Simulation summary

- Fe$_{3}$Rh (Fm$\bar{3}$m, no. 225): r²SCAN ΔE$_{f}$ -0.14 eV atom⁻¹
- MgAgCd (I4mm, no. 107): GGA-PBEsol ΔE$_{f}$ -0.17 eV atom⁻¹
- L12 ThRh$_{3}$: r²SCAN ΔE$_{f}$ -0.73 eV atom⁻¹ [measured: formation enthalpy = -321.7 kJ/mol (cubic, 298 K)]
- La$_{2}$YbRh$_{2}$ (Cmmm, no. 65): r²SCAN ΔE$_{f}$ -0.62 eV atom⁻¹